Calculated properties

| compound | space group | case | functional | result |
|---|---|---|---|---|
| K2Se3 | Cmc21 | - | PET-MAD-S 1.6 (machine-learned potential) | formation energy from the elements -1.0 eV/atom |
| tetragonal BaO2(001) | - | 6.9 Å thin film | PBE | electron affinity χ 2.0 eV |